Calculated properties

Crystal & Space group & System & Theory & Remark & Hole effective mass m$_h$* harmonically averaged over directions [m₀] \\
\hline
ordered Sn$_{0.5}$Ge$_{0.5}$Se$_{0.25}$Te$_{0.75}$ & No. 8 & -1% uniaxial strain along [001] & DFT (PBEsol) & doubtful: the gap is so narrow that the bands may be inverted & 0.289 \\
ordered Cd$_{0.5}$Zn$_{0.5}$Ga$_2$O$_4$ & No. 216 & -3.6% biaxial strain in the (110) plane & DFT-LDA & doubtful & 1.761 \\
ordered YSc$_{0.5}$Ga$_{0.5}$N$_2$ & No. 8 & on the lattice of Y2ScInN4 & DFT (PBEsol) & doubtful: a control may not isolate what it is meant to, or may not be quite as described & 0.556 \\
ordered Ge$_{1.5}$Si$_{1.5}$N$_4$ & No. 44 & -1.5% biaxial strain in the (001) plane & PBE+D3 & doubtful & 0.938 \\
wurtzite BN & - & - & DFT-LDA & - & 0.699 \\
cubic Rb$_2$SiF$_6$ & - & -0.5% uniaxial strain along [001] & DFT (PBEsol) & doubtful & 8.015 \\
Ba3ZrTi2O9 & P4/mmm & -3.6% biaxial strain in the (001) plane & WC & - & 1.186 \\
ordered AlIn$_{0.5}$Ga$_{0.5}$O$_3$ & No. 146 & - & rSCAN & doubtful & 1.939 \\